Calculated properties

r²SCAN run on Zr4CS5 (No. 12) finished: electron occupation of the 4d subshell per zirconium atom = 2.8, electron occupation of the 2p subshell per carbon atom = 3.4, band center ε_2p − EF of occupied C states = -3.28 eV, electron occupation of the 3p subshell per sulfur atom = 4.6, band center ε_3p − EF of occupied S states = -3.55 eV
r²SCAN+rVV10 run on rubidium actinium plutonium telluride Rb3AcPu2Te6 (No. 12) finished: average QTAIM charge of Rb = 0.78 e, average QTAIM charge of Ac = 1.91 e, average QTAIM charge of Pu = 1.64 e, average QTAIM charge of Te = -1.26 e
r²SCAN run on intermetallic V3CrIr6 (No. 11), 193Ir Mössbauer spectroscopy finished: average isomer shift relative to Ir metal = 0.99 mm/s
r²SCAN+rVV10 run on cesium lutetium zinc sulfide CsLuZnS3 (No. 63) finished: EFG Vzz (Cs) = 7.67 ×10²¹ V/m², cesium electric field gradient (EFG) asymmetry parameter = 0.39, magnitude of CQ(Cs) = 0.636 MHz, highest nuclear quadrupole resonance frequency of cesium = 0.134 MHz, EFG Vzz (Lu) = 8.67 ×10²¹ V/m², lutetium electric field gradient (EFG) asymmetry parameter = 0.40